DFT (r2SCAN) gives Li-doped Cu Σ5 (310)[001] symmetric tilt grain boundary (fcc) (1 solute atom per 0.81 nm²) (remark: only its sign was checked against measurements) a Rice-Wang embrittlement energy per solute atom, signed negative for embrittlers and positive for cohesion enhancers, solute at its lowest-energy site on either fracture surface of -0.60 eV and a solute-induced change in work of separation, with the solute at its most stable site on either fracture surface of -0.12 J/m^2.